First-principles data

Task: estimate the MACE-MPA-0 (machine-learned potential) result for HgCdSTe (R3m).
Answer: formation energy from the elements -0.32 eV atom⁻¹

Task: estimate the SevenNet-0 (machine-learned potential) result for SrNiRuGe$_{2}$ (I$\bar{4}$m2).
Answer: formation energy from the elements -0.56 eV atom⁻¹

Q: What does BEEF-vdW give for Zr$_{8}$MnNi (C2/m) (2 + 2 superlattice)?
A: The formation energy from the elements is -0.08 eV atom⁻¹.

Q: What does hybrid DFT (HSE06) give for Ir$_{4}$CoPtNi$_{2}$ (P$\bar{4}$m2) (2 + 2 superlattice)?
A: The formation energy from the elements is 0.18 eV atom⁻¹.

Task: estimate the DFT (r2SCAN) result for Ta$_{2}$Zn$_{3}$Pt$_{3}$ (Pmc2$_{1}$) (2 + 2 superlattice).
Answer: formation energy from the elements -0.34 eV atom⁻¹

Task: estimate the DFT-PBEsol result for GaBiAl$_{2}$O$_{6}$ (R3) (2 + 2 superlattice).
Answer: formation energy from the elements -2.29 eV atom⁻¹

Q: What does DFT (r2SCAN) give for VPdPt$_{4}$ (C2/m)?
A: The formation energy from the elements is -0.32 eV atom⁻¹.

Q: What does DFT (LDA) give for YPt$_{2}$B$_{2}$C (I4/mmm) (remark: doubtful: it includes the strain energy of another functional's geometry)?
A: The formation energy from the elements is -0.64 eV atom⁻¹.

Q: What does PET-OMat-S (machine-learned potential) give for LaCoSiP (P4/nmm)?
A: The formation energy from the elements is -0.95 eV atom⁻¹.

Q: What does PET-OMat-S (machine-learned potential) give for V$_{2}$Ru$_{3}$Ge$_{2}$ (R3m)?
A: The formation energy from the elements is -0.32 eV atom⁻¹.

Task: estimate the SevenNet-0 (machine-learned potential) result for FeIr2Co (P4/mmm).
Answer: formation energy from the elements -0.03 eV atom⁻¹

Q: What does hybrid DFT (HSE06) give for Ca$_{2}$ZrPbO$_{6}$ (C2/m)?
A: The formation energy from the elements is -2.59 eV atom⁻¹.

Q: What does DFT-PBEsol give for chalcopyrite CuGaTe$_{2}$ (I$\bar{4}$2d)?
A: The formation energy from the elements is -0.25 eV atom⁻¹.
Experiment gives it a formation enthalpy of -168.2 kJ/mol.

Q: What does RPA@r2SCAN give for SbRh$_{3}$ (Pm$\bar{3}$m)?
A: The formation energy from the elements is -0.29 eV atom⁻¹.

Task: estimate the DFT (LDA) result for HfTiWAl$_{2}$Ga (Cm) (1 + 1 superlattice) (remark: doubtful: it includes the strain energy of another functional's geometry).
Answer: formation energy from the elements -0.29 eV atom⁻¹

Q: What does DFT-PBEsol give for CoPd$_{2}$InSb (P$\bar{6}$m2)?
A: The formation energy from the elements is -0.29 eV atom⁻¹.